Computed values

crystal	system	method	remark	result
F diffusion along the (11-24)[1-100] symmetric tilt grain boundary in hcp Ru	-	RPBE	the same calculation in r2SCAN missed its lab check	energy of substitutional F above the most favourable F configuration there 0.00 eV; E(F_i) − E(most stable F state there) 0.14 eV
gallium zinc oxide (amorphous, 1 Ga per 1 Zn)	O atom (bonded to 1 Ga and 2 Zn; 3.23 Å from the defect) at an O vacancy (charge 0; the missing O was bonded to 1 Ga and 2 Zn; nearest metals Ga at 1.5 Å, Zn at 1.6 Å, Zn at 1.8 Å, Zn at 2.9 Å and Zn at 3.8 Å)	LAK on r2SCAN geometries	such values missed their lab check; a learned potential made the glass	C_Q (e²qQ/h) of ¹⁷O 3.59 MHz